Computed values

crystal, space group, case, method, remark, result, experiment
Ba2HgSbBi, Cmc21, "(100) surface, 4.9 Å film", HSE06 hybrid DFT, -, electron affinity 1.55 eV, -
Tl3AsSe3, R3m, "(11-20) surface, 9.8 Å film", HSE06@PBE, -, calculated energy band gap 1.79 eV, bulk Tl3AsSe3 (R3m): band gap = 1.3 eV
Al6As5Sb, P-4m2, -, r2SCAN meta-GGA, -, unit-cell parameter a 4.077 angstrom; c lattice constant 17.26 angstrom, -
tetragonal Al3Zr12Hf, P4/mmm, "neutral Zr vacancy (site 1 of 5), cell size N_atoms = 32", DFT (PBEsol), -, DOS within ~0.4 eV of EF 1.049 states/eV per atom, -
rhombohedral ZnRh3Ca2, R-3m, -, DFT (PBEsol), -, DOS within ~0.4 eV of EF 0.880 states/eV per atom, -
hexagonal VTaB4(11-20) slab, P6/mmm, 4.6 Å thick, HSE06 hybrid DFT, doubtful: it includes the strain energy of another functional's geometry, specific surface energy 3.16 J m⁻², -
Mg4Ag4Zn7Ga, C2/m, close pair, r2SCAN+SOC, doubtful: it includes the strain energy of another functional's geometry, E(pair) − E(isolated defects) 0.029 eV, -
monoclinic ZnPdAgSi2, C2, -, HSE06 hybrid DFT, -, average volume per atom 16.9 Å³/atom, -
cubic GaAuZr, F-43m, -, DFT (PBEsol), -, G_VRH 52.64 GPa; E_VRH 139.2 GPa; C11 180.2 GPa; C12 105.6 GPa; C44 66.32 GPa, -
RhRu, -, "thin (10-11)-oriented layer, film thickness ca. 9 Å, Miller–Bravais indices {20-21} in the underlying hexagonal lattice", DFT (PBEsol), -, WF 4.79 eV, -
trigonal Ru6NbTa2Ti3, P-3m1, "W replacing Ta, sublattice concentration 1/8", HSE06 hybrid DFT, -, substitutional energy 1.88 eV, -
trigonal BiZnSrH(11-20) slab, P3m1, 11.2 Å thick, HSE06 hybrid DFT, -, E_vac − E_VBM 4.54 eV, -